Simulation summary

bare molybdenum(110), reaction [O]* + MoCl5 → Cl* + [O]MoCl4* at a full inhibitor layer of pivalic acid (bound by tBuCOOH → C5H9O* + O* + ½ H2; 2.6 per nm²), surface cell area 1.54 nm² by optB88-vdW//r²SCAN+rVV10 (remark: not checked against measurements; from a constrained structure, not a true saddle; the top may be a constrained point on the way into the layer) -> transition-state energy relative to the separated reactants -0.60 eV
methylated amorphous SiO$_{2}$ with 2.8 × 10¹⁴ Si-CH$_{3}$/cm² and 1.4 × 10¹⁴ OH/cm² (SiOCH model), reaction O-H* + benzaldehyde → O-(benzaldehyde·H)*, surface cell area 1.45 nm² by ωB97M-V//r²SCAN+rVV10 (remark: r2SCAN+rVV10 missed its lab check on barriers; one patch of a glass that a learned potential made; the slab may have a lower form) -> transition-state energy relative to the separated reactants 0.85 eV
a-TiO$_{2}$ with an OH site density of 4.1 sites/nm², reaction O-H* + Hf(NMe2)4 → O-Hf(NMe2)3* + HNMe2 (Hf(NMe2)4 = tetrakis(dimethylamido)hafnium) at a full inhibitor layer of pyridine (bound by pyridine + H* → C5H6N*; 1.4 per nm²), less one molecule per cell,, surface cell area 1.46 nm² by rev-vdW-DF2//r²SCAN+rVV10 (remark: not checked against measurements; from a constrained structure, not a true saddle; one patch of a glass that a learned potential made) -> transition-state energy relative to the separated reactants -1.82 eV, activation barrier from the adsorbed state -0.03 eV, ΔE$_{TS}$, inhibited minus uninhibited surface, each at its best site -0.05 eV
bare W(110), reaction [CHO2]* + MoCl5 → Cl* + [CHO2]MoCl4* at a full inhibitor layer of HCOOH (bound by HCOOH → CHO2* + ½ H2; 7.4 per nm²), less one molecule per cell,, 1.48 nm² cell by rev-vdW-DF2//r²SCAN+rVV10 (remark: not checked against measurements) -> transition-state energy relative to the separated reactants -0.66 eV, activation barrier from the adsorbed state 1.10 eV, reaction energy with the products still adsorbed, referenced to the separated reactants -1.49 eV